InB4PSb4 (I-4) / PBEsol / bulk modulus: 94 GPa
TiSi2C3 (P3m1) / HSE06 / bulk modulus: 208 GPa
RbCsSe2 (Pmc2_1) / PET-OMAD-S+D3(BJ) (machine-learned potential) / bulk modulus: 21 GPa
AlInSc5N7 (R3m) / PBEsol / bulk modulus: 213 GPa
TaSi2C3 (P3m1) / MACE-MPA-0 (machine-learned potential) / bulk modulus: 191 GPa
ScSbO3 (R3m) / PET-OMat-S (machine-learned potential) / bulk modulus: 84 GPa
AgPbSeI (R3m) / PET-MAD-S 1.6 (machine-learned potential) / bulk modulus: 37 GPa
CdAlPS (R3m) / r2SCAN / bulk modulus: 76 GPa
Zn3CuIr2 (Cmmm) / PET-OMAD-S (machine-learned potential) / bulk modulus: 187 GPa
Zn5MgS2Se4 (Cm) / MACE-MPA-0 (machine-learned potential) / bulk modulus: 59 GPa
Ba2Lu2O5 (P4/mmm) / PBEsol / bulk modulus: 105 GPa
TlVF3 (Pm-3m) / SevenNet-0 (machine-learned potential) / bulk modulus: 59 GPa
SnV3N (Pm-3m) / HSE06 / bulk modulus: 226 GPa
Sn2ZrS6 (R-3) / rVV10 / bulk modulus: 35 GPa
rock-salt cesium iodide / r2SCAN / bulk modulus: 10 GPa [lab value: CsI (CsCl structure, Pm-3m): bulk modulus 12.47 GPa (Murnaghan fit to 45 kbar, piston displacement compression)]
Ga2In2Cd4SrBa (Amm2) / HSE06 / bulk modulus: 43 GPa
La2S2Se (Immm) / PET-OMat-S+D3(BJ) (machine-learned potential) / bulk modulus: 49 GPa
Mo4ZrSc (F-43m) / PET-MAD-S 1.6 (machine-learned potential) / bulk modulus: 142 GPa
Ba4Ge2SeS7 (P1) / PBEsol / bulk modulus: 31 GPa
HfCu2As2 (P-3m1) / PET-OMat-S (machine-learned potential) / bulk modulus: 114 GPa
CsKIn2O2 (Cm) / MACE-MPA-0 (machine-learned potential) / bulk modulus: 14 GPa
Hg3Mg3S4Se2 (P3m1) / PET-OMAD-S+D3(BJ) (machine-learned potential) / bulk modulus: 57 GPa
Pt2CuGa (Pmmm) / MACE-MPA-0 (machine-learned potential) / bulk modulus: 191 GPa
dititanium nitride (Ti2N) (P-3m1) / MACE-MPA-0 (machine-learned potential) (remark: doubtful: the cell is unstable against strain in DFT) / bulk modulus: 173 GPa